compound, symmetry, case, functional, remark, result, experiment
SnNb2O4, Pmma, -, r2SCAN, -, density 6.21 g/cm³; energy above competing phases 219 meV/atom; cohesive energy 6.10 eV/atom; states at Fermi level 0.17 per eV per atom, -
YZn₃AlTi₃O₁₂, R3̄, neutral oxygen vacancy (V_O), r2SCAN, -, change of the net moment by a vacancy 0.00 μB, -
K6Mo2O9, P-3m1, -, r2SCAN, -, bulk modulus 28 GPa, -
LiScTiO₄, P4₁22, -, r2SCAN, -, electronic permittivity by r2SCAN 4.18, -
SrThPt₄, F4̄3m, face: (1 0 0), r2SCAN, -, share of the equilibrium shape on {100} 58 %, -
Au2HfAl, Fm-3m, (311) surface, r2SCAN, -, work function 4.1 eV, -
Y₂Si₃O₉, P6₃/mcm, -, HSE06, -, calculated least direct gap 6.55 eV, -
ordered LiGa₀.₂₅Al₀.₇₅TeSe, P1, start: r²SCAN, G0W0 from r2SCAN, -, least direct gap by G0W0 from r2SCAN 3.83 eV; excess of the least direct gap over the band gap by G0W0 from r2SCAN 0.20 eV, -
CaSe, P6₃/mmc, -, HSE06, -, calculated band gap 3.1 eV, "CaSe (phase not stated): band gap = 3.85 eV (2 K, indirect, X-Γ)"
NaCa₂Mn₂(AsO₄)₃, I4₁/acd, -, r2SCAN+U, the magnetic order is undecided, largest atomic moment 4.24 μB; magnetisation 0.00 T; lead of parallel spins over the best other order -2 meV per magnetic atom, -
ordered BeSiAs₀.₅P₁.₅, C2, -, G0W0 with spin-orbit coupling, -, calculated band gap 1.9 eV, -
BPS4, P21, -, r2SCAN+rVV10, -, density 2.34 g/cm³; energy above competing phases -27 meV/atom; cohesive energy 4.04 eV/atom, "BPS4 (α, orthorhombic, I222): density = 1.98 g/cm³ (experimental, not X-ray)"
ordered ZnSn₀.₄Si₀.₆N₂, I4̄, (100) slab, r2SCAN+rVV10, -, surface energy 2.6 J/m2, -
KS9, C2, -, r2SCAN+rVV10, -, volume 27 Å³/atom, -
PbO, R3̄, (0001) slab, r2SCAN, -, surface energy 0.2 J/m2, -
Tl8Al4Si2Te3Se11, P1, -, HSE06, -, calculated band gap 1.2 eV, -
Sr₃Al₂F₁₂, Ia3̄d, (100) slab, r2SCAN, -, ionization energy 8.1 eV, -
Y₄Be₃O₉, R3, -, r2SCAN, -, formation energy -3.4 eV/atom, -
Ni13Pt11, I4/mmm, (103) surface, RPBE, -, adsorption energy of H by RPBE -0.41 eV; adsorption energy of OH by RPBE -0.07 eV; adsorption energy of H less that of OH by RPBE -0.34 eV, -
AgHgVO₄, Imma, (110) slab, r2SCAN, -, ionization energy 6.3 eV, -
Pt₄Si, P4/nmm, (112) slab, r2SCAN, -, surface energy 1.7 J/m2, -
Ba₄Sr₅B₆N₁₂, P4̄3m, -, DD-RSH-CAM with spin-orbit coupling, -, calculated excess of the least direct gap over the band gap by DD-RSH-CAM 0.00 eV, -
GdSc₂₂NbTe₁₂Se₂₄, Pm, (010) slab, r2SCAN+rVV10, -, surface energy 0.5 J/m2, -
Sc₂Si₂S₇, C2, -, r2SCAN, -, density 2.53 g/cm³; cohesive energy 4.71 eV/atom, -